Simulation summary

[PBE0-D3(BJ)] gas-phase reaction PH2(tBu) → PH(tBu) + H: length of the P-H bond to the dissociating ligand before dissociation = 1.422 Å, total Wiberg-Mayer bond order to the leaving ligand = 0.98, relaxed stretching force constant of the bond being broken = 327 N/m, Σq_Bader over the atoms of the leaving ligand, reactant state = -0.52 e, electronic dissociation energy to unrelaxed fragments = 350 kJ mol⁻¹